First-principles data

With HISS+SOC, we obtain for Cs2Ca2SbBi [P4mm] a lowest optical phonon at the zone centre (negative if imaginary) of 40.29 cm⁻¹.

Calculations on MgZr2Au3 [P4/mmm] with HSE06 yield a lowest optical phonon at the zone centre (negative if imaginary) of 56.21 cm⁻¹.